DFT results

GGA-PBEsol gives a (001) slab of LiBiF4 (I41/a, tetragonal) (8.4 Å thick) a computed smallest direct gap of 4.500 eV.